Calculated properties

Within GW (G0W0@PBEsol), Ga2AlP3 (space group I-4m2, #119) ((001) plane strained biaxially by -2.4%, remaining dimensions unchanged) is found to have a calculated minimum direct band gap of 2.513 eV.

MgZn5Se6 (space group Pmm2, #25) was studied in DFT (PBEsol), where its calculated minimum direct band gap equals 1.389 eV.

Within r2SCAN meta-GGA, Sr2FeVO6 (space group P4/mmm, #123) is found to have an electronic density of states near the Fermi level (within about 0.2 eV) of 0.207 states/eV per atom, a spin polarization P close to the Fermi level of -14.09 % and a maximum atom-resolved spin moment of 3.543 Bohr magnetons.

Within DFT (PBEsol), TiSn2Si3O12 (space group P2) (+1% biaxial strain in the (100) plane) is found to have a maximum first-shell Ti–neighbour separation r_max of 1.806 Å and a strain perpendicular to the (100) plane of -0.346 %.